At the DFT-r2SCAN level, an O atom (bonded to 2 In and 1 Ga; 2.54 Å from the defect) at interstitial H (charge +1; as a hydroxyl; nearest metals In at 2.6 Å, In at 2.7 Å, Ga at 3.0 Å, Ga at 3.0 Å and Zn at 3.4 Å) in InGaZnO4 in the amorphous state (remark: not checked against measurements; a learned potential made the glass; without the cell's charged background, about 0.2 eV higher per unit of positive charge; with the core hole its sign may differ) shows an initial-state chemical shift of the O 1s binding energy from its mean in the defect-free film of -0.18 eV and an O 1s binding energy shift in the initial-state approximation, relative to the same atom without the defect of 0.01 eV.